First-principles data

With PBEsol on r²SCAN geometries, we obtain for Li-for-Hf substitution in amorphous Hf41Si11N48 (sample mean, one value per site) (remark: not checked against measurements; a learned potential made the glass; sites were chosen for an easy hop of the host's atom) an Eb(solute–V_Hf), neighbouring pair, positive for attraction of -0.70 eV, a vacancy-mediated migration barrier into an adjacent Hf vacancy of 0.20 eV and an excess activation energy of vacancy-mediated hopping over Hf's own (hop barrier difference less vacancy binding) of -1.07 eV.